Simulation summary

r2SCAN run on Sc4TiSb5 (I4/mmm) finished: ρ_calc = 5.63 g cm⁻³
r²SCAN+U+rVV10 run on MnInCl6 (C2) finished: in-plane mh* = 3.4 m0, mh* (DOS) = 2.9 m0, 300 K effective density of valence-band states NV = 1.3e+20 cm⁻³, splitting between the top valence band and the next same-spin band = 0.77 eV, energy distance to the opposite-spin VBM = 0.84 eV